Simulation summary

Compound	System	Method	Remark	net energy change after the Cl impact: relaxed slab with the Cl plus whatever left it at rest, minus pristine slab plus free Cl [eV]
structurally rearranged amorphous Si3N4 surface bearing NH2 and NH groups	one impact of a neutral 25 eV Cl atom, 0 K slab, normal-incidence trajectory whose line lies 1.12 Å from N 4.2 Å under the top and 0.41 Å from Si 5.2 Å under the top	r²SCAN+rVV10 on r²SCAN geometries	not checked against measurements; one trajectory, not a mean; a learned potential made the glass	-1.35